According to r²SCAN+rVV10, monoclinic Sr3As8Te3 [P21/m, #11] has an E_form of -0.8 eV per atom.
At the HSE06 level, orthorhombic CuCdGeO4 [Imma, #74] shows a calculated smallest valence-to-conduction band separation at the same k-point of 2.80 eV, a calculated density of 6.49 g/cm³ and an energy relative to competing phases of 29 meV/atom.
According to r²SCAN, tetragonal Ti2RuAg2 [I4/mmm, #139] has a bulk modulus K of 135 GPa.
According to r²SCAN, KCuZrTeSe2 [C2/m] has a calculated density of 4.93 g/cm³, an E_coh per atom of 4.15 eV per atom and a DOS(EF) of 0.047 per eV per atom.
At the r²SCAN level, double perovskite Ba2ScSbO6 shows a static dielectric constant κ of 20. As measured, Ba2ScSbO6 (tetragonal) has a static permittivity of 24.3 (at 1 MHz).
At the HSE06 level, Dy8Si8O27 [P2/m] (remark: 4f levels left out) shows a calculated SOC-corrected band gap of 5.33 eV.
At the a learned potential, on a structure that the potential relaxed and DFT didn't level, orthorhombic Zr5PdGe2 [Cmcm, #63] shows a V_MLIP (MLIP-relaxed geometry, not DFT-relaxed) of 19.54 Å³ per atom, a MLIP formation energy (MLIP-relaxed structure, no DFT relaxation) of -0.682 eV per atom and a MLP-predicted formation energy with respect to competing phases for a structure relaxed by the MLP only, without DFT of 82 meV/atom.
According to r²SCAN, the (2-1-12) trigonal Zr3AsN3 surface [P-31m, #162] has a work function of 4.6 eV.